initially bare Cu(111), then modified (added H: 1.5 per nm²), recoil ejection of H from the surface, kick along the outward normal to the H atom, which has 3 H-Cu bonds to the surface and is outermost, 0.66 nm² cell at 0 K by r2SCAN molecular dynamics (remark: not checked against measurements) → estimated outward translational energy of the desorbed H atom after a recoil of 2.719 eV 0.07 eV, estimated outward translational energy of the desorbed H atom after a recoil of 4.003 eV 1.35 eV